Calculations on rhombohedral ordered Ba0.2Sr0.8O (R-3m, no. 166) (temperature: 300) with r2SCAN meta-GGA yield a lattice thermal conductivity in its best direction at 300 K by the Boltzmann equation in r2SCAN of 4.90 W/(m K), a mean lattice thermal conductivity with one isotope of each element at 300 K by the Boltzmann equation in r2SCAN of 4.67 W/(m K), a share of the heat-carrying phonons' scattering that is by four-phonon collisions at 300 K by the Boltzmann equation in r2SCAN of 10.8 %, a free path beyond which half of the heat is carried at 300 K by the Boltzmann equation in r2SCAN of 21.6 nm, a lattice thermal conductivity along a at 300 K by the Boltzmann equation in r2SCAN of 4.90 W/(m K) and a lattice thermal conductivity along b at 300 K by the Boltzmann equation in r2SCAN of 4.90 W/(m K).
With r2SCAN meta-GGA, we obtain for MgBe2Te3 (Cc) a lattice thermal conductivity in its best direction at 300 K by the Boltzmann equation in r2SCAN of 16.05 W/(m K).